First-principles data

| crystal | space group | system | method | remark | result |
|---|---|---|---|---|---|
| added W atom in a-Ta$_3$N$_5$ | - | E$_F$ = E$_g$/2 above the VBM | r2SCAN+rVV10 on r2SCAN geometries | not checked against measurements; a learned potential made the glass | most stable charge state 6 e |
| carborundum | F$\bar{4}$3m | Ga on Si's site at the Si core of the Lomer edge dislocation, Burgers vector 1/2⟨110⟩, line along ⟨110⟩, glide plane (001), core structure: 5/7 ring, one defect per 12.3 Å of line | HSE06 on r2SCAN geometries | not checked against measurements; the crystal between the cell's cores is strongly sheared | most stable charge state (at the core, Fermi level at mid-gap) -1 e; most stable charge state (in the bulk, Fermi level at mid-gap) -1 e; transition level above the bulk valence band (0/-1, at the core) 0.47 eV; transition level above the bulk valence band (0/-1, in the bulk) 0.25 eV |
| added Ti atom in a-SiCN:H (H content 39 at.%) | - | E$_F$ = E$_g$/2 above the VBM | HSE06 on r2SCAN geometries | not checked against measurements; the glass is a bond-switching model; no lower charge was tried | most stable charge state 1 e |
| gallium monoarsenide | F$\bar{4}$3m | Ga on As's site at the As core of the perfect 60° dislocation, Burgers vector 1/2⟨110⟩, line along ⟨110⟩, glide plane (111), core structure: glide set, with a 5/7 ring and a single period, one defect per 16.0 Å of line | HSE06 on r2SCAN geometries | not checked against measurements | most stable charge state (at the core, Fermi level at mid-gap) 0.00 e; most stable charge state (in the bulk, Fermi level at mid-gap) -1 e; transition level above the bulk valence band (+2/+1, at the core) 0.51 eV; transition level above the bulk valence band (+1/0, at the core) 0.67 eV; transition level above the bulk valence band (+1/0, in the bulk) 0.13 eV; transition level above the bulk valence band (0/-1, in the bulk) 0.33 eV |
| added Sr atom in a-AlN | - | E$_F$ = E$_g$/2 above the VBM | r2SCAN | not checked against measurements; a learned potential made the glass | most stable charge state 2 e |
| Mg atom added to borophosphosilicate glass (3 B : 2 P : 14 Si) | - | E$_F$ = E$_g$/2 above the VBM | DD-PBE0 on r2SCAN geometries | not checked against measurements; the glass is a bond-switching model; no lower charge was tried | most stable charge state 2 e |
| Si | Fd-3m | Mo on Si's site at the Lomer edge dislocation, Burgers vector 1/2⟨110⟩, line along ⟨110⟩, glide plane (001), core structure: 5/7 ring, one defect per 15.4 Å of line | HSE06 on r2SCAN geometries | not checked against measurements; the crystal between the cell's cores is strongly sheared | most stable charge state (at the core, Fermi level at mid-gap) 0.00 e; most stable charge state (in the bulk, Fermi level at mid-gap) 0.00 e; transition level above the bulk valence band (0/-1, in the bulk) 1.12 eV |
| an extra Ru atom in amorphous SrTiO3 | - | Fermi level at mid-gap | DD-PBE0 on r2SCAN geometries | not checked against measurements; a learned potential made the glass | most stable charge state 2 e |
| atomic Ge incorporated interstitially in silicon-rich a-SiN:H ([H] = 13 at.%) | - | E$_F$ = E$_g$/2 above the VBM | PBEsol on r2SCAN geometries | not checked against measurements; the glass is a bond-switching model; no lower charge was tried | most stable charge state 0.00 e |
| an extra Ir atom in amorphous HfAl2O5 | - | Fermi level at mid-gap | PBEsol on r2SCAN geometries | not checked against measurements; a learned potential made the glass | most stable charge state 1 e |
| added Ir atom in a-La$_2$Hf$_2$O$_7$ | - | E$_F$ = E$_g$/2 above the VBM | r2SCAN | not checked against measurements; a learned potential made the glass | most stable charge state 1 e |
| additional Pt atom in organosilicate glass (SiCOH) with a 25% fraction of CH$_2$ bridging groups | - | E$_F$ = E$_g$/2 above the VBM | PBEsol on r2SCAN geometries | not checked against measurements; the glass is a bond-switching model | most stable charge state 0.00 e |